DFT results

Calculations on TbMnO3 (space group Pnma) with BLYP yield a maximum Gamma-point phonon wavenumber with the LO-TO correction of 634 1/cm. With r2SCAN, harmonic, we obtain for trigonal Li2ZrF6 a maximum Gamma-point phonon wavenumber with the LO-TO correction of 634 1/cm. Calculations on perovskite RbCoF3 with r2SCAN+rVV10 (remark: with PBEsol+U's ε∞) yield a maximum Gamma-point phonon wavenumber with the LO-TO correction of 482 1/cm. Calculations on B2 CsBr with PBE+D3 yield a maximum Gamma-point phonon wavenumber with the LO-TO correction of 108 1/cm and a νLO(Γ) of 108 1/cm. In the lab, CsBr (Pm-3m) shows a zone-centre LO phonon of 113 cm⁻¹ (CsCl type). Calculations on C (space group Fd-3m, #227) with revPBE yield a maximum Gamma-point phonon wavenumber with the LO-TO correction of 1281 1/cm. Measurements on C (Fd-3m) find a zone-centre LO phonon of 1333 cm⁻¹ (diamond, 300 K). With vdW-DF2, we obtain for BiMnO3 (space group C2/c) (remark: the same as without the splitting, since it is a metal in vdW-DF2) a maximum Gamma-point phonon wavenumber with the LO-TO correction of 492 1/cm. Calculations on schafarzikite (FeSb2O4) with rVV10 (remark: the same as without the splitting, since it is a metal in rVV10) yield a maximum Gamma-point phonon wavenumber with the LO-TO correction of 612 1/cm. With PBE+D3, we obtain for RbClO3 (space group R3m, #160) a maximum Gamma-point phonon wavenumber with the LO-TO correction of 976 1/cm. Calculations on 1T-PtS2 with BLYP (remark: it relaxed far from the starting structure) yield a maximum Gamma-point phonon wavenumber with the LO-TO correction of 309 1/cm. With r2SCAN+D3, we obtain for 1T-ZrS2 a maximum Gamma-point phonon wavenumber with the LO-TO correction of 351 1/cm. Calculations on rock-salt BaO (space group Fm-3m, #225) with r2SCAN+D4 yield a maximum Gamma-point phonon wavenumber with the LO-TO correction of 407 1/cm and a νLO(Γ) of 407 1/cm. When BaO (Fm-3m) is measured, the zone-centre LO phonon is 425 cm⁻¹ (cubic). Calculations on T′-Nd2CuO4 with r2SCAN+U, harmonic (remark: with Born charges and ε∞ in PBEsol+U) yield a maximum Gamma-point phonon wavenumber with the LO-TO correction of 566 1/cm. With r2SCANh, we obtain for rock-salt BaSe a maximum Gamma-point phonon wavenumber with the LO-TO correction of 173 1/cm and a νLO(Γ) of 173 1/cm. In the lab, it shows a zone-centre LO phonon of 156 cm⁻¹. Calculations on mcconnellite (CuCrO2) with B3LYP yield a maximum Gamma-point phonon wavenumber with the LO-TO correction of 750 1/cm. Calculations on rock-salt PbSe (space group Fm-3m) with r2SCAN+rVV10 yield a maximum Gamma-point phonon wavenumber with the LO-TO correction of 148 1/cm and a νLO(Γ) of 148 1/cm. Experiment gives it a zone-centre LO phonon of 133 cm⁻¹ (NaCl type, 300 K). With HSEsol, we obtain for covellite CuS (remark: the same as without the splitting, since it is a metal in HSEsol) a maximum Gamma-point phonon wavenumber with the LO-TO correction of 519 1/cm.